DFT results

PBE gives B$_{8}$LaNa in Cmmm, orthorhombic a bulk modulus B$_{0}$ of 145 GPa.
r2SCAN gives ThNi2P2 in P4/nmm a modulus of elasticity in shear of 73 GPa and a Young's modulus of 191 GPa.